Computed values

- hexagonal close-packed Ru, uniaxial [0001] strain of +3%, laterally clamped: GFN1-xTB (tight binding) (remark: without LO-TO splitting) highest-frequency Γ mode without LO–TO splitting 138 cm⁻¹
- BaLi2AlS4 [I222]: PBEsol (remark: without LO-TO splitting) highest-frequency Γ mode without LO–TO splitting 410 cm⁻¹
- GaAl2N2P [I-4m2, no. 119]: PET-OMat-S (machine-learned potential) (remark: without LO-TO splitting) highest-frequency Γ mode without LO–TO splitting 588 cm⁻¹
- Ba2V2Se2OF2 [I4/mmm, no. 139], uniaxial strain ∥ [100]: -0.75%: PBEsol (remark: not the ground state; doubtful; without LO-TO splitting) highest-frequency Γ mode without LO–TO splitting 485 cm⁻¹
- antiperovskite Ca3SnO [Pm-3m, no. 221], biaxial ε∥ = -0.75%, (111) plane: optB88-vdW (remark: without LO-TO splitting) highest-frequency Γ mode without LO–TO splitting 312 cm⁻¹
- TiWCoCu [Pmmm, no. 47], uniaxial [001] strain of +2%, laterally clamped: r2SCAN (remark: without LO-TO splitting) highest-frequency Γ mode without LO–TO splitting 323 cm⁻¹
- D022 NbAl3 [I4/mmm, no. 139]: LDA (remark: without LO-TO splitting) highest-frequency Γ mode without LO–TO splitting 363 cm⁻¹
- YRh2NiB [P4/mmm, no. 123]: HSE06 (remark: without LO-TO splitting) highest-frequency Γ mode without LO–TO splitting 501 cm⁻¹
- ZrHfNbN3 [P3m1], -1.5% biaxial strain in the (0001) plane: r2SCAN (remark: without LO-TO splitting) highest-frequency Γ mode without LO–TO splitting 547 cm⁻¹
- Ni2PdGe [P4/mmm, no. 123]: MACE-MPA-0 (machine-learned potential) (remark: without LO-TO splitting) highest-frequency Γ mode without LO–TO splitting 234 cm⁻¹
- MoCo [P4/mmm, no. 123], in the MoIr lattice: vdW-DF2 (remark: without LO-TO splitting) highest-frequency Γ mode without LO–TO splitting 103 cm⁻¹
- Li2LaO6I [R-3, no. 148], at 8 GPa: r2SCAN (remark: without LO-TO splitting) highest-frequency Γ mode without LO–TO splitting 775 cm⁻¹
- Pb2GeSiO8 [C2/m, no. 12]: PBEsol (remark: without LO-TO splitting) highest-frequency Γ mode without LO–TO splitting 729 cm⁻¹
- Hf2TiSiC4 [P3m1]: PBEsol (remark: without LO-TO splitting) highest-frequency Γ mode without LO–TO splitting 756 cm⁻¹
- cubic perovskite BaMoO3 [Pm-3m, no. 221], uniaxial strain ∥ [111]: -1%: PET-OMAD-S (machine-learned potential) (remark: without LO-TO splitting) highest-frequency Γ mode without LO–TO splitting 546 cm⁻¹
- Nb [Fddd], at 6 GPa: HSE06 (remark: without LO-TO splitting) highest-frequency Γ mode without LO–TO splitting 241 cm⁻¹